r2SCAN+rVV10 run on wurtzite AlN co-doped with Zn (8.33% of cation sites) and Hf (8.33% of cation sites), (0001) film, ε_xx = ε_yy = +1%, single SQS cell (Al40Zn4Hf4N48), lowest unconstrained switching pathway found, 48 f.u. switched finished: saddle-point volume per cation site = 22.06 Å³, lattice parameter ratio c/a of the transition-state structure = 1.565, theoretical energy band gap (at the transition state) = 2.8 eV
r2SCAN+rVV10 run on polar orthorhombic (Pca21) ZrO2 with Sc on 3.12% of the cation sites and V on 3.12% of the cation sites, stress-free, one quasi-random Zr30ScVO64 cell, uniform polarization reversal with the polar and spacer layers swapping roles finished: saddle-point volume per cation site = 33.91 Å³, theoretical energy band gap (at the transition state) = 2.5 eV
r2SCAN+rVV10 run on HfO2 in the polar orthorhombic Pca2₁ phase with La on 6.25% of the cation sublattice, layered by filling adjacent cation planes ⊥ b in turn, and charge-compensating vacancies on 1.56% of O sites, stress-free Hf30La2O63 supercell, lowest-barrier unconstrained polarization reversal pathway found in 32 f.u. finished: saddle-point volume per cation site = 33.99 Å³, theoretical energy band gap (at the transition state) = 4.5 eV
r2SCAN+rVV10 run on layered hexagonal (held flat) AlN with P on 4.17% of the anion sites, stress-free, Al48P2N46 cell finished: cell volume per cation = 20.13 Å³, c/a = 1.279
r2SCAN+rVV10 run on polar Pca2₁ phase of ZrO2 with 6.25 cat.% Ga and compensating vacancies on 1.56% of O sites, epitaxially strained to the (001) plane of the polar phase at -2% biaxial strain, in its own lowest-energy orientation, single Zr30Ga2O63 SQS finished: cell volume per cation = 33.69 Å³, mean in-plane stress (tensile positive) = -0.6 GPa
r2SCAN+rVV10 run on Sc-substituted wurtzite ZnO (cation-site fraction 12.5%) with compensating cation vacancies (cation-site fraction 6.25%), σ = 0, single SQS configuration, Zn39Sc6O48 finished: cell volume per cation = 23.66 Å³, c/a = 1.554, mean wurtzite internal parameter u = 0.4047
r2SCAN+rVV10 run on Mg/Ge co-doped zinc-blende GaN (16.7% Mg and 16.7% Ge, as fractions of cation sites), σ = 0, single SQS configuration, Ga32Mg8Ge8N48 finished: cell volume per cation = 22.92 Å³